AuS2TaO7 [Cmcm]; r2SCAN+D3(BJ); enthalpy of formation: -1.54 eV atom⁻¹
In2LaNiRu [P4/nmm, #129]; DFT (r2SCAN); enthalpy of formation: -0.32 eV atom⁻¹
Sc2TlSe [R3m]; MS1; enthalpy of formation: -0.99 eV atom⁻¹
ScTi3Bi2P2 [P-3m1], P3m1 order with 2% unlike pairs; DFT-PBEsol (remark: doubtful: a label or description may not fit the structure that was computed); enthalpy of formation: -0.91 eV atom⁻¹
ordered TaCoGe0.5Si0.5 [Pmc2_1, #26]; MACE-MPA-0 (machine-learned potential); enthalpy of formation: -0.58 eV atom⁻¹
Cu2MgNZn [P4/mmm, #123]; TPSS; enthalpy of formation: 0.35 eV atom⁻¹
AgInMgRu [P-42m, #111]; vdW-DF-cx (remark: doubtful: it includes the strain energy of another functional's geometry); enthalpy of formation: -0.02 eV atom⁻¹
HfPo [P6_3/mmc, #194]; hybrid DFT (HSE06); enthalpy of formation: -0.12 eV atom⁻¹
BaGa5Ni2 [Immm, #71]; DFT (r2SCAN); enthalpy of formation: -0.45 eV atom⁻¹
As5CTa6 [Amm2, #38]; optPBE-vdW; enthalpy of formation: 0.06 eV atom⁻¹
Pb3S6Te2Zn5 [P3m1, #156]; hybrid DFT (HSE06); enthalpy of formation: -0.59 eV atom⁻¹
Al2Ir2MnRuZr2 [P-4m2, #115]; hybrid DFT (HSE06) (remark: doubtful); enthalpy of formation: -0.89 eV atom⁻¹
As2Cd2Sr [P-3m1, #164]; DFT-PBEsol; enthalpy of formation: -0.62 eV atom⁻¹
HfP2Pt2 [P-3m1, #164]; hybrid DFT (HSE06) (remark: doubtful: it includes the strain energy of another functional's geometry); enthalpy of formation: -0.86 eV atom⁻¹
PdS6Zr2 [P-1, #2]; SevenNet-0+D3(BJ) (machine-learned potential) (remark: doubtful: it relaxed to a cell whose proportions differ from the given one's by over 8%); enthalpy of formation: -1.16 eV atom⁻¹
Cu3Ni2Zr [P6/mmm, #191]; hybrid DFT (HSE06) (remark: doubtful: it includes the strain energy of another functional's geometry); enthalpy of formation: -0.12 eV atom⁻¹